DFT results

Formula  Space group  Functional  net spin moment [μ_B/atom]
tetragonal SrCa₄Mg₄In  P4/m  r2SCAN meta-GGA  0.00
ThCr2Si2-type LaCo₂Si₂  -  DFT (PBE)  0.00